Calculated properties

Li2CaI4 (space group C2/m) was studied in r²SCAN+rVV10, where its net spin moment equals 0.00 μ_B/atom.
aluminum tantalate (space group No. 60) was studied in G₀W₀@r²SCAN, before the exciton, where its theoretical G0W0 band gap without excitonic effects equals 5.50 eV.
Within r2SCAN, Na5ReO6 (space group C2/m) is found to have a theoretical energy band gap of 2.73 eV.
the magnesium indium nitride MgIn2N2 (space group No. 166) was studied in HSE06, where its theoretical lowest direct bandgap equals 1.12 eV.
Within HSE06, CoPt3O6 (space group Cmmm) is found to have an atomic volume of 11.0 A^3/atom.
Within r2SCAN, the zirconium zinc oxide Zr3ZnO (space group No. 63) is found to have a heat of formation of -1.33 eV atom⁻¹.
BiNi4O8 (space group R-3m) was studied in r²SCAN+DMFT at 600 K, paramagnetic, where its largest instantaneous local magnetic moment along one axis from DMFT equals 1.82 μ_B, its maximum persistent local moment μ_loc (one Cartesian component, paramagnetic DMFT) equals 1.75 μ_B and its paramagnetic DMFT band gap equals 0.0 eV.
the Ti-V compound TiV7 (space group No. 166) was studied in the RPA on formation and cohesion (on r²SCAN's orbitals) (remark: from hcp Ti), where its RPA-calculated E_form equals 0.05 eV atom⁻¹.
Within r2SCAN, Al11NO15 (space group No. 1) is found to have a net spin moment of 0.00 μ_B/atom.
Within r²SCAN+rVV10 for the defects, against the other code's G0W0 band edges, Be2TeSe (space group I-42d) is found to have a p-type Fermi-level pinning energy relative to the G₀W₀ valence band maximum of 0.04 eV and a depth of the n-type pinning level below the G₀W₀ quasiparticle CBM of 0.44 eV.
CInTi2 MAX phase was studied in r2SCAN, where its atomic volume equals 15.0 A^3/atom.
Within r2SCAN, a (010) slab of Hf-Ni-Al compound Hf6NiAl2 (space group No. 40) (no spin) is found to have a WF of 4.10 eV.
Within HSEsol, Ag2BeSnTe4 (space group I-42m) is found to have a net spin moment of 0.00 μ_B/atom.
distorted perovskite calcium hafnium sulfide was studied in r2SCAN, where its atomic volume equals 21.9 A^3/atom.
AsCdPSi (space group No. 24) was studied in r2SCAN, where its D_calc equals 4.55 g cm⁻³, its ΔE vs. competing phases equals 7 meV atom⁻¹ and its E_coh per atom equals 3.24 eV atom⁻¹.
Within r2SCAN, a (010) slab of Hf-Mo-Zn compound Hf3MoZn2 (space group No. 65) is found to have a specific surface energy of 1.97 J m⁻².